First-principles data

4H-SiC, pair made of a beryllium substitutional on silicon and a beryllium substitutional on silicon, 4H polytype, charge -1, spin 1/2, on the hexagonal site of Si and the hexagonal site of Si, about C1 symmetry, nucleus: Si with 4 C at 1.87 to 1.89 Å, 1.87 Å from the atom with the most spin by HSE06 (remark: the isotropic part lacks core polarization) -> isotropic hyperfine interaction with the ²⁹Si nucleus 23.4 MHz, axial component b of the ²⁹Si hyperfine tensor (A∥ = a + 2b) 0.63 MHz